cubic perovskite CaSnO3 [Pm-3m] by WC -> calculated band gap 1.7 eV; vs experimental value: CaSnO3 (perovskite, Pnma): optical gap = 4.44 eV
orthorhombic ordered Zr<sub>0.5</sub>Ti<sub>0.5</sub>Si [Pmm2] by MACE-MPA-0 (machine-learned potential) (remark: without LO-TO splitting) -> top optical phonon 342 cm-1